crystal, symmetry, system, theory, result, experiment
ScNiC2, Amm2, on the lattice of LaNiC2, DFT-LDA, "near-Fermi-level density of states (DOS, window half-width ≈ 0.2 eV) 0.409 states/eV per atom; Fermi-surface average of vF 3.074 10⁵ m/s", -
Sc₂RhZn, P4/mmm, -, DFT (PBEsol), "near-Fermi-level density of states (DOS, window half-width ≈ 0.2 eV) 0.629 states/eV per atom; shear modulus (VRH average) 45.98 GPa; VRH-averaged elastic modulus E 120.8 GPa; stiffness matrix element C11 158.7 GPa; stiffness matrix element C12 88.84 GPa; stiffness matrix element C13 87.57 GPa", -
La3Ga2, I4/mmm, -3% biaxial strain in the (001) plane, r2SCAN+SOC, "near-Fermi-level density of states (DOS, window half-width ≈ 0.2 eV) 1.089 states/eV per atom; strain energy 6.499 meV/atom; average in-plane stress (σxx + σyy)/2 (tensile > 0) -0.820 GPa", -
MgNiZn, Imma, -, rSCAN, "near-Fermi-level density of states (DOS, window half-width ≈ 0.2 eV) 0.411 states/eV per atom", -
LaAu4Sn, P6/mmm, -, DFT (PBEsol), "near-Fermi-level density of states (DOS, window half-width ≈ 0.2 eV) 0.495 states/eV per atom; shear modulus (VRH average) 14.30 GPa; VRH-averaged elastic modulus E 40.96 GPa; stiffness matrix element C11 153.1 GPa; stiffness matrix element C12 132.1 GPa; stiffness matrix element C13 65.57 GPa", -
Sc2Zr2FeRuCo2, I4mm, "+2.4% biaxial strain in the (001) plane, other dimensions held", r2SCAN+rVV10, "near-Fermi-level density of states (DOS, window half-width ≈ 0.2 eV) 0.385 states/eV per atom; strain energy 20.91 meV/atom; average in-plane stress (σxx + σyy)/2 (tensile > 0) 8.455 GPa", -
Ti₃CN₂, I4/mmm, -, vdW-DF-C09, "near-Fermi-level density of states (DOS, window half-width ≈ 0.2 eV) 0.350 states/eV per atom", -
fcc Cu, -, shear strain of +5.4% between the [001] and [110] directions, vdW-DF2, "near-Fermi-level density of states (DOS, window half-width ≈ 0.2 eV) 0.294 states/eV per atom; Fermi-surface average of vF 11.59 10⁵ m/s; Drude plasma energy ħω_p averaged over directions 9.022 eV; (ρλ)_avg over directions 7.096 10⁻¹⁶ Ω m²; shear component of the stress tensor 3.828 GPa", "unstrained Cu (Fm-3m): plasma energy = 9 eV (approximate, Drude plasma energy)"
NiAuSn, I4/mmm, -, LAK, "near-Fermi-level density of states (DOS, window half-width ≈ 0.2 eV) 0.635 states/eV per atom", -
Ti₄PtCu, P4/mmm, lattice fixed to that of Ti₄PtAg, r2SCAN+SOC, "near-Fermi-level density of states (DOS, window half-width ≈ 0.2 eV) 0.665 states/eV per atom", -
W2TiSiC4, P3m1, -1% biaxial strain in the (0001) plane, r2SCAN+rVV10, "near-Fermi-level density of states (DOS, window half-width ≈ 0.2 eV) 0.455 states/eV per atom", -
CoCuAl, I4mm, "under uniaxial strain of -3.6% in the [110] direction, other dimensions fixed", BEEF-vdW, "near-Fermi-level density of states (DOS, window half-width ≈ 0.2 eV) 0.492 states/eV per atom; Fermi-surface average of vF 3.926 10⁵ m/s; Drude plasma energy ħω_p averaged over directions 4.508 eV; (ρλ)_avg over directions 11.33 10⁻¹⁶ Ω m²; strain energy 14.94 meV/atom; tension-positive uniaxial stress -11.27 GPa", -
FeB-type TiSi, Pnma, -1% isotropic strain within the (001) plane, LAK, "near-Fermi-level density of states (DOS, window half-width ≈ 0.2 eV) 0.268 states/eV per atom", -
YNi2Zn, R-3m, -, DFT (PBEsol), "near-Fermi-level density of states (DOS, window half-width ≈ 0.2 eV) 0.584 states/eV per atom; Fermi-surface average of vF 3.966 10⁵ m/s; shear modulus (VRH average) 41.90 GPa; VRH-averaged elastic modulus E 110.2 GPa; stiffness matrix element C11 195.2 GPa; stiffness matrix element C12 86.05 GPa", -
WRu₂Ir, Cmcm, -, TM, "near-Fermi-level density of states (DOS, window half-width ≈ 0.2 eV) 0.631 states/eV per atom", -
LaPdGaAl, R3m, -, TASK, "near-Fermi-level density of states (DOS, window half-width ≈ 0.2 eV) 0.515 states/eV per atom; Fermi-surface average of vF 4.853 10⁵ m/s", -
Ta2V2GeSi, P4mm, -, DFT (r2SCAN), "near-Fermi-level density of states (DOS, window half-width ≈ 0.2 eV) 0.514 states/eV per atom; Drude plasma energy ħω_p averaged over directions 3.912 eV; Drude ħω_p (ab-plane component) 3.903 eV; Drude ħω_p (c-axis component) 3.931 eV; (ρλ)_avg over directions 14.40 10⁻¹⁶ Ω m²; basal-plane resistivity scaling figure of merit (ρ0λ) 14.74 10⁻¹⁶ Ω m²", -
CaCd2GeSi, I4mm, on the lattice of CaAg2GeSi, DFT (r2SCAN), "near-Fermi-level density of states (DOS, window half-width ≈ 0.2 eV) 0.356 states/eV per atom; Drude plasma energy ħω_p averaged over directions 4.396 eV; Drude ħω_p (ab-plane component) 4.275 eV; Drude ħω_p (c-axis component) 4.629 eV; (ρλ)_avg over directions 18.10 10⁻¹⁶ Ω m²; basal-plane resistivity scaling figure of merit (ρ0λ) 20.89 10⁻¹⁶ Ω m²", -
CaZrPt₂Al, I4̄m2, -, DFT (PBEsol), "near-Fermi-level density of states (DOS, window half-width ≈ 0.2 eV) 0.776 states/eV per atom; Drude plasma energy ħω_p averaged over directions 3.572 eV; Drude ħω_p (ab-plane component) 3.772 eV; Drude ħω_p (c-axis component) 3.133 eV; (ρλ)_avg over directions 15.13 10⁻¹⁶ Ω m²; basal-plane resistivity scaling figure of merit (ρ0λ) 13.34 10⁻¹⁶ Ω m²", -
TaNbC2, Pmmn, -, GAM, "near-Fermi-level density of states (DOS, window half-width ≈ 0.2 eV) 0.325 states/eV per atom", -
WPt₂In, P4/mmm, -, DFT-LDA, "near-Fermi-level density of states (DOS, window half-width ≈ 0.2 eV) 0.630 states/eV per atom", -
TiTaCr₄, F4̄3m, +2% isotropic strain within the (110) plane, SCAN+rVV10, "near-Fermi-level density of states (DOS, window half-width ≈ 0.2 eV) 0.590 states/eV per atom; strain energy 11.23 meV/atom; average in-plane stress (σxx + σyy)/2 (tensile > 0) 6.546 GPa", -
ordered Pt₃Si₀.₅Ge₁.₅, C2/m, uniaxially strained by -0.8% along [100], DFT (r2SCAN), "near-Fermi-level density of states (DOS, window half-width ≈ 0.2 eV) 0.358 states/eV per atom; strain energy 0.419 meV/atom; tension-positive uniaxial stress -1.137 GPa", -
Ti₂ZnGa₅, Cmmm, -, DFT (r2SCAN), "near-Fermi-level density of states (DOS, window half-width ≈ 0.2 eV) 0.532 states/eV per atom; shear modulus (VRH average) 79.21 GPa; VRH-averaged elastic modulus E 192.4 GPa; Poisson's ratio from the Hill-averaged bulk and shear moduli 0.214; polycrystalline longitudinal elastic wave velocity vl 5.630 km/s; aggregate shear-wave velocity VS 3.395 km/s", -